Calculated properties

Within vdW-DF-cx, MgCu2GeTe4 (space group I-42m) is found to have a ΔHf of -0.15 eV/atom.
VSb4 (space group C2/c, no. 15) was studied in PBEsol, where its ΔHf equals 0.08 eV/atom.
HfNbN2 (space group P-3m1) was studied in SevenNet-0 (machine-learned potential), where its ΔHf equals -1.40 eV/atom.
TiRuAu2 (space group P4/mmm, no. 123) was studied in LDA, where its ΔHf equals -0.31 eV/atom.